Calculated properties

An O atom (bonded to 2 In, 1 Ga and 1 Zn at 1.92 to 2.27 Å) in melt-quenched amorphous InGaZnO₄ (quench rate 3 K/ps) (defect-free quenched configuration #8) was studied in r²SCAN with semicore states (remark: such values missed their lab check; a learned potential made the glass), where its C_Q(¹⁷O) equals 1.42 MHz.